r²SCAN+rVV10 predicts that N2O(ads) on surface-fluorinated α-phase Al2O3(0001) with 15.3 bridging F per 100 Å² (molecular adsorption, coverage 0.73 nm⁻²) has a shortest nonbonded distance from adsorbate N to surface F of 2.84 Å, a largest change in N-N bond length on adsorption of -0.001 Å and a largest change in N-O bond length on adsorption of 0.001 Å.